Task: estimate the binary-encounter-Bethe (BEB) theory on Hartree-Fock orbitals with an ωB97M-V threshold result for gaseous AlH3(py) (name: trihydrido(pyridine)aluminium) (remark: this method missed its lab check).
Answer: total electron-impact ionization cross section at the peak 15.7 Å²

Task: estimate the binary-encounter-Bethe (BEB) theory on Hartree-Fock orbitals with an ωB97M-V threshold result for gaseous InH(OH) (name: hydrido(hydroxo)indium) (remark: this method missed its lab check).
Answer: total electron-impact ionization cross section at the peak 6.33 Å²

Q: What does binary-encounter-Bethe (BEB) theory on G0W0 levels//ωB97X-D3(BJ) give for gaseous CrS (name: chromium monosulfide) (remark: not checked against measurements; spin-contaminated)?
A: The total electron-impact ionization cross section at the peak is 9.33 Å² and the electron impact energy at maximum σ_ion is 64 eV.

Q: What does binary-encounter-Bethe (BEB) theory on Hartree-Fock orbitals with an ωB97M-V threshold give for gaseous SiCl3(NEt2) (name: trichloro(diethylamino)silane) (remark: this method missed its lab check)?
A: The total electron-impact ionization cross section at the peak is 23.6 Å².

Task: estimate the binary-encounter-Bethe (BEB) theory on G0W0 levels//ωB97X-D3(BJ) result for gaseous BaI (name: barium monoiodide) (remark: this method missed its lab check; too low, as an outer core shell is left out).
Answer: total electron-impact ionization cross section at the peak 13.3 Å²

Q: What does binary-encounter-Bethe (BEB) theory on Hartree-Fock orbitals with an ωB97M-V threshold give for gaseous ZnMe(nBu) (name: butyl(methyl)zinc) (remark: this method missed its lab check)?
A: The total electron-impact ionization cross section at the peak is 16.7 Å².

Task: estimate the binary-encounter-Bethe (BEB) theory on G0W0 levels//ωB97X-D3(BJ) result for gaseous CrH2 (name: chromium dihydride) (remark: not checked against measurements).
Answer: total electron-impact ionization cross section at the peak 5.48 Å² and electron impact energy at maximum σ_ion 74 eV

Q: What does binary-encounter-Bethe (BEB) theory on Hartree-Fock orbitals with an ωB97M-V threshold give for gaseous AlH2(tBu) (name: (tert-butyl)dihydridoaluminium) (remark: this method missed its lab check)?
A: The total electron-impact ionization cross section at the peak is 14.7 Å².

Q: What does binary-encounter-Bethe (BEB) theory on G0W0 levels//ωB97X-D3(BJ) give for gaseous AlMe3(SMe2) (name: (dimethyl sulfide)trimethylaluminium) (remark: this method missed its lab check)?
A: The total electron-impact ionization cross section at the peak is 23.8 Å².

Task: estimate the binary-encounter-Bethe (BEB) theory on G0W0 levels//ωB97X-D3(BJ) result for gaseous Al(tBu)Cl2 (name: (tert-butyl)dichloroaluminium) (remark: this method missed its lab check).
Answer: total electron-impact ionization cross section at the peak 21.2 Å²

Q: What does binary-encounter-Bethe (BEB) theory on G0W0 levels//ωB97X-D3(BJ) give for gaseous ZnCl(iPr-amd) (name: chloro(N,N'-diisopropylacetamidinato)zinc) (remark: this method missed its lab check)?
A: The total electron-impact ionization cross section at the peak is 32.3 Å².

Task: estimate the binary-encounter-Bethe (BEB) theory on G0W0 levels//ωB97X-D3(BJ) result for gaseous CuCl(OH2) (name: aquachlorocopper) (remark: not checked against measurements).
Answer: total electron-impact ionization cross section at the peak 9.65 Å² and electron impact energy at maximum σ_ion 102 eV